- rucklidgeite (PbBi₂Te₄), sheet, 2L: LAK hole effective mass m_h* harmonically averaged over directions 0.348 mₑ
- Al₄SnO₈ (C2/m), N-on-O substitution (NO) (next to 4 Al), 1-in-24 replacement: PBEsol a 11.76 angstrom, unit cell dimension b 3.010 angstrom, unit-cell edge length c 9.365 angstrom, average distance from the dopant site to its 4 nearest neighbors 1.987 angstrom, atomic volume change ΔΩ/Ω_0 0.576 %